Simulation summary

With HSE06 on r2SCAN geometries, we obtain for a Zn atom (with a share of the trapped electrons; neighbours O at 2.00, 2.01 and 2.13 Å; nearest metal Ga at 2.45 Å; 1.63 Å from the defect) at an O vacancy (charge 0; the missing O was bonded to 2 In, 1 Ga and 1 Zn; nearest metals Zn at 1.6 Å, Ga at 1.7 Å, In at 2.4 Å, In at 2.6 Å and In at 3.5 Å) in a-InGaZnO (In:Ga:Zn = 2:3:1) (remark: such values missed their lab check; a learned potential made the glass) a zinc-67 quadrupolar coupling C_Q of 23.4 MHz and an EFG tensor asymmetry of 0.60.
Calculations on the aqueous conversion of [Cu(C6H5O3)(H2O)4]⁺ (octahedral, doublet, ligand bound by 1 carbonyl O and 1 phenolic O) to [Cu(C6H5O3)(H2O)3]⁺ (square pyramidal, doublet, ligand bound by 1 carbonyl O and 1 phenolic O) (balanced by liquid water; ligand, in any protonation state: maltolate) with ωB97M-V/SMD//B3LYP-D4 with no outer waters (remark: not checked against measurements) yield a ΔG⦵ at 25 °C of -3.6 kJ/mol.
With LAK on r2SCAN geometries, we obtain for an O atom (bonded to 3 Ga; 3.69 Å from the defect) at an O vacancy with one H 3.4 Å away (charge +1; as H on metal; the missing O was bonded to 1 In and 3 Ga; the metals nearest to the vacant site are Ga at 1.8 Å, Ga at 2.0 Å, Ga at 2.2 Å, In at 2.7 Å and Ga at 3.3 Å) in In-Ga-O in the amorphous phase (In:Ga at. ratio 1:2) (remark: such values missed their lab check; a learned potential made the glass) a ¹⁷O C_Q of 4.98 MHz.
Calculations on the point defect Au_Si in 3C-SiC (lowest-energy structure taken separately for each charge) with DD-r2SCAN (remark: the spin is unsure; not checked against measurements) yield a lowest eigenvalue of the elastic dipole tensor in charge state +1, with the Fermi level at the VBM (positive for lattice expansion) of 6.8 eV, an intermediate principal value of the elastic dipole tensor (positive = expansive) for charge state +1, Fermi level at the VBM of 14.3 eV and a largest principal value of the elastic dipole tensor in charge state +1 with the Fermi level at the VBM (positive for lattice expansion) of 14.3 eV.
Calculations on an F atom (bonded to B) of intact adsorbed BF3 on hydroxylated (0001) surface of wurtzite ZnO with 5.6 bridging OH groups per nm² (0.92 nm⁻² coverage) with HSE06 ΔSCF on r2SCAN+rVV10 geometries (remark: its lab check passed, but had no case like this; the slab has an unscreened polarization field; the slab's own field lowers the top's lines by roughly 0.2 eV against the substrate's; a bond of the surface opens) yield an EB(F 1s) (adsorbate-free surface E_vac = 0, calibrated to one experimental line) of 689.13 eV.
With optB88-vdW//rev-vdW-DF2, we obtain for the reaction Rh(acac)(cod)* → Rh(acac)* + cod* on Rh(111) precovered with 7.6 O per nm² (1.57 nm² cell, acac: acetylacetonate, cod: 1,5-cyclooctadiene) (remark: the same calculation in rev-vdW-DF2 missed its lab check on clean surfaces' barriers; the layer has a lower arrangement that the search missed; the layer rearranges into a higher form than its reference, and a lower one may exist; the search may have missed a lower arrangement of the layer; the clean surface's value is doubtful; only an estimate, as no saddle converged) an ETS(covered) − ETS(clean), both relative to the gas phase of 0.42 eV.
With r2SCAN on HSE06 geometries, we obtain for In on Hf's site in HfO2 (Pca21) (charge 0, spin 1/2, about C1 symmetry, nucleus: Hf with 7 O at 2.09 to 2.24 Å, 3.54 Å from the atom with the most spin) (remark: a lower, rearranged state exists; the electron may be partly the host's own; the isotropic part lacks core polarization) a ¹⁷⁷Hf isotropic hyperfine parameter a_iso of -12.8 MHz and a ¹⁷⁷Hf anisotropic hyperfine parameter b (A∥ = a + 2b) of -0.34 MHz.
With LAK with a full core hole on r2SCAN geometries, we obtain for an O atom (neighbours In at 2.10 Å (which has 4 O), In at 2.17 Å (4 O), In at 2.18 Å (6 O), In at 2.25 Å (7 O); 2.7 Å from the defect) at an O vacancy (charge 0; the missing O was bonded to 4 In; nearest metals In at 1.7 Å, In at 2.2 Å, In at 2.4 Å, In at 2.8 Å and In at 3.3 Å) in In-Ga-O in the amorphous phase (In:Ga at. ratio 3:1) (remark: such values missed their lab check; a learned potential made the glass; it may ionize in a larger cell) an O K-edge XANES onset shift (same atom, with defect minus without) of -0.73 eV and a ΔE_centroid (O K-edge XAS, relative to the same atom without the defect) of -0.12 eV.
With PBEsol ΔSCF on r2SCAN+rVV10 geometries, we obtain for a C atom (in C2H3O2; bonded to 3 H and C) of reacted acetic acid (split into C2H3O2 (on Si) and H (on N)) on amorphous Si3N4 surface bearing 4.3 F nm⁻² and 4.3 NH nm⁻² (0.86 nm⁻² coverage) (remark: not checked against measurements; one small patch, and a learned potential made the glass; the surface is metastable, as it has a lower form; other products may be lower) a C 1s core-level shift with respect to C bound to 3 H and another C in gaseous AcOH of -0.93 eV.
With HISS, we obtain for B on Ga's site next to a vacancy of As in zinc-blende GaAs (F-43m) (net spin 0 μB at charge +3 and 1 μB at charge +2) (remark: one charge is never the lowest (negative U)) a total mass-weighted distortion ΔQ (+3/+2) of 4.43 amu^½ Å and a maximum atomic displacement between charge states +3 and +2 of 0.33 angstrom.
With RPBE//rev-vdW-DF2, we obtain for the elementary step CHNH2* → CNH2* + H* on the Al/Cu-terminated θ-CuAl2(101) surface an energy barrier for the surface reaction from the adsorbed initial state of 1.10 eV.
With r2SCAN meta-GGA, we obtain for (001) cleavage with Ge replacing Si atoms at the fracture plane in MoSi2 (I4/mmm) (C11b structure, 2.44 Ge per nm² or 1 per 4 primitive cells of the plane, charge-neutral cell, cleaved between atomic planes 1.33 Å apart, Si-terminated on both sides, Ge at the relaxed surface after cleavage) a QTAIM atomic charge q(Ge) of -0.06 e, a closest Ge-Mo contact of 2.745 angstrom and a height h_Ge above the highest host surface atom of 0.28 angstrom.
Calculations on an O atom (of a hydroxyl; neighbours Ga at 1.96 Å (which has 5 O), In at 2.18 Å (6 O), Zn at 2.33 Å (5 O); H at 0.974 Å; 0.97 Å from the defect) at interstitial H (charge -1; as a hydroxyl; nearest metals Zn at 2.4 Å, Zn at 2.4 Å, Zn at 2.4 Å, Ga at 2.6 Å and In at 2.7 Å) in amorphous In-Ga-Zn oxide (In:Ga:Zn = 5:1:6) with HSE06 ΔSCF on r2SCAN geometries (remark: a learned potential made the glass; it may ionize in a larger cell; metals trap two of the electrons, and in HSE06 such forms are almost never as stable as charge +1; includes a lasting rearrangement of the glass; without the cell's charged background, about 0.2 eV higher per unit of positive charge) yield a XPS chemical shift ΔEb of the O 1s level relative to its mean in the defect-free film of 1.78 eV.
With HSE06//r2SCAN+rVV10, we obtain for a rearranged form of fluorinated rutile TiO2(110), with terminal F and bridging F, after replacing 3.5 O per nm² by 2 F each (1.15 nm² cell) (remark: a rebuilt layer, which a real surface needn't reach; sensitive to the slab's thickness) a change in the vacuum level from the unmodified surface, with potentials aligned deep in the slab of -0.13 eV.
With HSE06 hybrid DFT, we obtain for Au on Mg's site in MgZnO2 (Pmc21) (an ordered alloy) (remark: spin-orbit coupling matters here, and is left out; less sure for a partly filled d or f shell; the host's gap may be too narrow) a donor level (+1/0) above Ev of 1.15 eV, a donor level (+1/0) below Ec of 2.72 eV, an acceptor level (0/-1) above Ev of 2.07 eV and an acceptor level (0/-1) below Ec of 1.80 eV.
Calculations on an O atom (bonded to 1 In, 1 Ga and 1 Zn at 1.82 to 2.19 Å) in a-InGaZnO (In:Ga:Zn = 2:1:3) (quenched, defect-free, sample ID 4) with HSE06 on r2SCAN geometries (remark: such values missed their lab check; a learned potential made the glass; the sign means little, as η is near 1) yield a ¹⁷O C_Q of -5.37 MHz.
Calculations on Ni(CH3N(CH3)CH2CHN(CH3)CH3)Cl2* → NiCl2* + CH3N(CH3)CH2CHN(CH3)CH3* on Ni(111) with r2SCAN+rVV10//rev-vdW-DF2 (remark: the same calculation in rev-vdW-DF2 missed its lab check; the barrier may be far too high, as the path may not begin at the reactant's lowest pose) yield an energy barrier for the surface reaction from the adsorbed initial state of 1.04 eV.
With LC-ωPBE-D3(BJ)/SMD//B3LYP-D4, we obtain for the rupture of the Si–N linkage of Si(NH2)2(OH)-N(SiH3)2, a molecular model of silicon nitride, by HF together with H3PO4 in aqueous medium (extra explicit H2O: 3, etchant: 1 mol/L, preassociated, mechanism: associative) (remark: this method missed its lab check; the change with temperature is unreliable; probably overstates the barrier, as another protonated group would leave first; ωB97M-V's Si-N barriers are far below those from measured etch rates) a log10(k_Eyring/s⁻¹) per bond at 80 °C with 1 mol/L pre-associated etchant of 5.8 and a log10(k_Eyring/s⁻¹) per bond at 160 °C with 1 mol/L pre-associated etchant of 7.3.
With r2SCAN meta-GGA, we obtain for Si diffusion along the Σ13 (510)[001] symmetric tilt grain boundary in bcc W (remark: this method missed its lab check) a Si_W–V_W pair migration barrier along [1-50] of 4.81 eV and a migration energy of the Si interstitial or interstitialcy along [001] of 3.67 eV.
Calculations on Ba on Si's site in diamond cubic Si (Fd-3m) (charge +1, 1 unpaired electron, Ba relaxed off the site, no free-carrier scattering, 1e20 defects/cm³) with HSE06 (partly with r2SCAN force constants) + T-matrix and Boltzmann transport (remark: the same calculation in r2SCAN missed its lab check on dopants that give free carriers; leaves out scattering by the defect's spin or reorientation; from a small supercell, whose images affect the defect strongly; rough, as an atom is too loosely held to be harmonic) yield a κL (300 K, defect mass perturbation only) of 73.6 W m-1 K-1 and a LTC at 300 K with the defect modelled solely by changes in interatomic force constants of 42.5 W m-1 K-1.
With TASK on r2SCAN+rVV10 geometries, we obtain for the 2H polytype of MoTe2 (P63/mmc) with bromine replacing 6.25% of the tellurium (1.6×10²¹ dopant atoms per cm³) (no SOC, bulk layered, periodic neutral dopants at the undoped r2SCAN+rVV10 lattice constants, m site) (remark: not checked against measurements; another form is close in energy, and other methods may prefer it) an energy of the K conduction-band valley above the conduction-band minimum (undoped host) of 0.027 eV, a K valley depth below the valence band maximum (undoped host) of 0.038 eV and a change upon doping in how far the K valence valley lies below the VBM of -0.042 eV.
With r2SCAN+rVV10, we obtain for the reaction Si-O + HBr → Si-Br + H-O of one molecule with one Si-O bond in borophosphosilicate glass (BPSG) with 3 B and 2 P atoms per 14 Si atoms (Si28B6P4O75 cell) (single site chosen for a low-energy product: bond length 1.6 Å, Si under attack bound to 4 O, departing O bound to 1 B and 1 Si with a bond angle of 140°) (remark: not checked against measurements; the glass is a bond-switching model) an energy of the unreacted molecule adjacent to the bond vs. the isolated molecule and guest-free glass of -0.31 eV.
Calculations on an O atom (bonded to 2 In and 2 Zn; 3.60 Å from the defect) at an O vacancy holding one H (charge -1; as H on metal; the missing O was bonded to 3 In and 1 Zn; nearest metals In at 2.1 Å, In at 2.1 Å, In at 2.4 Å, Zn at 2.4 Å and Zn at 3.0 Å) in amorphous InGaZnO4 with r2SCAN meta-GGA (remark: such values missed their lab check; a learned potential made the glass; it may ionize in a larger cell; metals trap two of the electrons, and in HSE06 such forms are almost never as stable as charge +1) yield a ¹⁷O C_Q of -2.73 MHz and an EFG tensor asymmetry of 0.17.
Calculations on one He atom in amorphous Hf2Si2O5N2 (at one cell's bottleneck, in a ring of 2 Hf, 2 Si, 2 N and 2 O atoms, centred 1.84 Å from the nearest atom of the undisturbed glass, closest contact He to O 2.06 Å) with r2SCAN+rVV10 (remark: not checked against measurements; a learned potential made the glass; a structure isn't fully relaxed) yield an activation energy for diffusion, from the most stable site to the top of the easiest path through the glass of 1.58 eV.
With HSE06 ΔSCF on r2SCAN+rVV10 geometries, we obtain for a Cl atom (in Cl3Ta; bonded to Ta; accepting an H bond from O; one of 2 alike) of the adsorbed product of the step O-H* + O-TaCl4* → (O)2TaCl3* + HCl (earlier: TaCl5 binds at O-H and loses Cl as HCl) on hydroxyl-covered (0001) face of alpha-Al2O3 bearing 15.3 bridged OH groups per square nanometre (0.73 nm⁻² coverage) (remark: not checked against measurements; the product may have lower forms) a Cl 2p3/2 core-level shift vs. the mean of the 5 Cl atoms bonded to Ta in gas-phase TaCl5 of -3.39 eV.
Calculations on amorphous indium tin zinc oxide (In:Sn:Zn = 3:1:2 in atomic ratio) with interstitial hydrogen (EF at CBM, ½H2 as reference state, 145-atom structure no. 3) with DD-PBE0 (remark: a learned potential made the glass; the activation energy is too high, to judge by measurements on In-Ga-Zn oxides) yield a formation energy of the most stable site plus percolation barrier for migration, charge +1 of 0.13 eV.
With r2SCAN+rVV10, we obtain for a surface Pd atom (bonded to H and 9 Pd; level with the adsorbate-free surface's top heavy atom; one of 3 alike) beside adsorbed atomic H on pristine Pd(111) (0.95 nm⁻² coverage) a r(Pd-H) of 1.80 angstrom, a lower end of the Pd–Pd bond-length range of 2.73 angstrom and a largest bonded Pd–Pd distance of 2.81 angstrom.
With DFT-LDA, we obtain for polar o-Hf0.5Zr0.5O2 with 12.5% of the cations replaced by Ce ((111) layer under equibiaxial strain of -2%, one Hf14Zr14Ce4O64 special quasi-random cell, domain-wall-free switching through Pbcm with oxygen displaced across the cation layers) (remark: the same calculation in r2SCAN+rVV10 missed its lab check; real films switch at far lower fields) an intrinsic coercive field from max. dE/dP along the path, forward switching of 16.2 MV/cm and an intrinsic coercive field from the maximum slope of the switching path, backward of 14.2 MV/cm.
Calculations on P21/c ZrO2 with 9.38% of the cations replaced by La and 9.38% by V (cell and ions relaxed to zero stress, single Zr26La3V3O64 SQS cell) with DFT-LDA (remark: not checked against measurements) yield a min(apc, bpc, cpc) of 5.101 angstrom, an intermediate pseudo-cubic cell parameter of 5.178 angstrom and a longest pseudocubic lattice parameter of 5.305 angstrom.
With ωB97X-D3(BJ), we obtain for the pre-reactive complex for the protonolysis reaction W(CH3)4(NH2)2 + NH3 → W(CH3)3(NH2)3 + CH4 in the gas phase (spin singlet) a distance between the H and C atoms that become bonded in the reaction of 2.38 angstrom and a H-C Mayer bond order (bond formed by the reaction) of 0.00.
Calculations on a Si dangling bond (backed by three Si, a centre of the Pb family) with added OH near the interface of SiO2 layer on Si(001) (model no. 3) (0.9 Å from interface 1 on the Si side) with HISS (remark: one site in one model; one charge is only metastable; a lower structure may be missing; the passivant also bonds to other atoms; includes a wider rearrangement of the stack; its rebonding leaves an atom further out short of a bond; its depth differs with its charge; the same calculation in HSE06 missed its lab check) yield a +2/0 trap level above the silicon valence band edge of -0.66 eV and a +1/0 trap level above the silicon valence band edge of -1.25 eV.
With harmonic transition-state theory on RPBE//rev-vdW-DF2, we obtain for the elementary step AlClF* → AlCl* + F* at the Al/Ru-terminated (110) surface of RuAl a log10 of the rate constant of the forward reaction in s⁻¹ at 200 °C of 6.4, a log10 of the rate constant of the forward reaction in s⁻¹ at 300 °C of 7.5, a log10 of the rate constant of the forward reaction in s⁻¹ at 400 °C of 8.3 and a log10 of the reverse rate constant in s⁻¹ at 300 °C, per site at unit coverages of 12.7.